{"formula": "Si", "sg": "Fd-3m", "case": "interstitial B at the Frank partial of vacancy type, Burgers vector 1/3⟨111⟩, line along ⟨110⟩, fault plane (111), core structure: 5/7 ring, with every atom fourfold, one defect per 15.4 Å of line", "xc": "r²SCAN", "remark": "this method missed its lab check", "segregation energy from the bulk (charge state +1) to the dislocation core (charge state -1), Fermi level at mid-gap, sign chosen so that positive means attraction [eV]": 2.30, "binding energy to the dislocation in charge state +1 (positive = attractive) [eV]": 1.98, "binding energy to the dislocation in charge state 0 (positive = attractive) [eV]": 2.55, "binding energy to the dislocation in charge state -1 (positive = attractive) [eV]": 2.80}
{"formula": "carborundum", "sg": "P6_3mc, #186", "case": "Ga_Si at the Si core of the vacancy-type Frank partial dislocation, 4H polytype, b = 1/4[0001], line direction ⟨11-20⟩, fault plane (0001), lowest-energy core found, one defect every 12.3 Å along the line", "xc": "r²SCAN", "remark": "this method missed its lab check in Si; the clean core has a lower form, which was corrected for", "segregation energy to the dislocation with EF at VBM + 0.57 eV, sign chosen so that positive means attraction [eV]": 2.11, "segregation energy to the dislocation with EF at VBM + 1.74 eV, sign chosen so that positive means attraction [eV]": 0.73}
{"formula": "indium monophosphide", "sg": "F-43m, #216", "case": "Ni interstitial at the In-core 90° Shockley partial dislocation, Burgers vector 1/6⟨112⟩, line along ⟨110⟩, glide plane (111), core structure: glide set, with the double-period reconstruction, one defect per 16.7 Å of line", "xc": "HSE06 on r2SCAN geometries", "remark": "the same calculation in r2SCAN missed its lab check in Si; the clean core has a lower form, which was corrected for; includes the potential of a charged line, which depends on the cell", "segregation energy to the dislocation with EF at VBM + 0.82 eV, sign chosen so that positive means attraction [eV]": 0.99, "segregation energy to the dislocation with EF at VBM + 1.35 eV, sign chosen so that positive means attraction [eV]": 0.73}
{"formula": "gallium monoarsenide", "sg": "F-43m, #216", "case": "Ge on Ga's site at the As core of the perfect 60° dislocation, Burgers vector 1/2⟨110⟩, line along ⟨110⟩, glide plane (111), core structure: glide set, with a 5/7 ring and a single period, one defect per 16.0 Å of line", "xc": "HSE06 on r2SCAN geometries", "remark": "the same calculation in r2SCAN missed its lab check in Si; includes the potential of a charged line, which depends on the cell", "binding energy to the dislocation in charge state +1 (positive = attractive) [eV]": 0.46}